Calculated properties

| formula | symmetry | method | E<sub>onset</sub> (direct absorption, α = 1/μm) [eV] | computed absorption threshold measured from the band-gap energy [eV] | E<sub>onset</sub> (direct absorption, α = 10/μm) [eV] | linear absorption coefficient (direct transitions, 589 nm) [per μm] | ideal solar cell efficiency for a 0.5 μm thick absorber with direct absorption only [%] |
|---|---|---|---|---|---|---|---|
| K6OBr4 | R-3c | r2SCAN+rVV10 shifted to the HSE06 gap | 3.19 | 0.15 | 6.08 | 0.00 | 2.5 |
| orthorhombic ClF<sub>2</sub>K<sub>3</sub> | Immm, No. 71 | r2SCAN+rVV10 shifted to the HSE06 gap | 6.92 | 0.23 | 7.67 | 0.00 | 0.0 |
| triclinic Mo<sub>4</sub>Na<sub>6</sub>O<sub>21</sub>U<sub>2</sub> | P-1, No. 2 | r2SCAN shifted to the HSE06 gap + SOC | 3.74 | 0.01 | 4.28 | 0.00 | 0.4 |
| orthorhombic Cu<sub>2</sub>F<sub>6</sub>Zn | Pnnm, No. 58 | r2SCAN shifted to the HSE06 gap | 4.84 | 0.03 | 4.85 | 0.00 | 0.0 |
| monoclinic BaLaN<sub>4</sub>Tc | P2<sub>1</sub>/m, No. 11 | r2SCAN shifted to the HSE06 gap | 2.99 | 0.15 | 3.41 | 0.00 | 4.7 |
| tetragonal BaMg<sub>2</sub>O<sub>7</sub>Sn<sub>2</sub> | I4/mmm, No. 139 | r2SCAN shifted to the HSE06 gap | 3.97 | 0.77 | 4.72 | 0.00 | 0.0 |
| rhombohedral F<sub>12</sub>KRh<sub>3</sub>Tl<sub>2</sub> | R-3m, No. 166 | r2SCAN shifted to the HSE06 gap | 3.41 | 0.19 | 3.81 | 0.00 | 1.7 |
| K2LaBiS4 | P2/m | r2SCAN+rVV10 shifted to the HSE06 gap | 3.05 | 0.28 | 3.63 | 0.00 | 3.9 |
| monoclinic Be<sub>2</sub>O<sub>10</sub>P<sub>3</sub>Rb | C2/c, No. 15 | r2SCAN shifted to the HSE06 gap | 8.65 | 1.05 | 9.62 | 0.00 | 0.0 |
| Cs4UBr7 | C2/m | r2SCAN+U shifted to the HSE06 gap | 2.81 | 0.00 | 5.60 | 0.00 | 6.1 |
| Mn2PaNbO8 | P1 | r2SCAN+U shifted to the HSE06 gap | 3.41 | 0.28 | 3.85 | 0.00 | 1.6 |
| orthorhombic Cl<sub>5</sub>NaRb<sub>2</sub>Sr | Cmc2<sub>1</sub>, No. 36 | r2SCAN+rVV10 shifted to the HSE06 gap | 6.32 | 0.10 | 7.29 | 0.00 | 0.0 |